First-principles data

With r2SCANh, we obtain for rhombohedral IPb2Sb [R-3m, No. 166] an enthalpy of formation of -0.37 eV/atom.
Experiment gives SnWO4 (phase not stated) a formation enthalpy of -1163 kJ/mol (298 K). Calculations on orthorhombic stannous tungstate [Pnna, No. 52] with r2SCAN+rVV10 yield an enthalpy of formation of -2.07 eV/atom.